{"formula": "4H-SiC", "case": "B substitutional on C neighboring a B substitutional on Si, 4H polytype, charge -1, spin 1/2, on the hexagonal site of Si and the quasi-cubic site of C, about Cs symmetry, nucleus: Si with 4 C at 1.88 to 1.90 Å, 4.65 Å from the atom with the most spin, mean of 2 alike", "xc": "HSE06", "remark": "the isotropic part lacks core polarization", "principal ²⁹Si hyperfine value (smallest in size) [MHz]": -18.0, "principal ²⁹Si hyperfine value (middle in size) [MHz]": -18.5, "principal ²⁹Si hyperfine value (largest in size) [MHz]": -29.8}
{"formula": "diamond cubic Si", "sg": "Fd-3m", "case": "Cd on Si's site, charge +1, spin 3/2, about Td symmetry, nucleus: Si with 4 Si at 2.35 to 2.36 Å, 5.97 Å from the atom with the most spin, mean of 12 alike", "xc": "HSE06", "remark": "the isotropic part lacks core polarization", "principal ²⁹Si hyperfine value (smallest in size) [MHz]": -2.64, "principal ²⁹Si hyperfine value (middle in size) [MHz]": -2.73, "principal ²⁹Si hyperfine value (largest in size) [MHz]": -7.91}
{"formula": "beta-Si3N4", "sg": "P63/m", "case": "interstitial O, charge +1, spin 1/2, about C1 symmetry, nucleus: Si with 4 N at 1.69 to 1.80 Å, 1.8 Å from the atom with the most spin, the lower in isotropic coupling's size of 2 such", "xc": "HSE06", "remark": "the isotropic part lacks core polarization", "principal ²⁹Si hyperfine value (smallest in size) [MHz]": 14.0, "principal ²⁹Si hyperfine value (middle in size) [MHz]": 15.7, "principal ²⁹Si hyperfine value (largest in size) [MHz]": 16.8}
{"formula": "low quartz (SiO2)", "case": "N substitutional on O neighboring interstitial F, charge -1, spin 1/2, about C1 symmetry, nucleus: Si with 3 O at 1.62 to 1.63 Å and 1 N at 1.69 Å, 1.69 Å from the atom with the most spin", "xc": "HSE06", "remark": "the isotropic part lacks core polarization", "principal ²⁹Si hyperfine value (smallest in size) [MHz]": 25.4, "principal ²⁹Si hyperfine value (middle in size) [MHz]": 33.5, "principal ²⁹Si hyperfine value (largest in size) [MHz]": 35.3}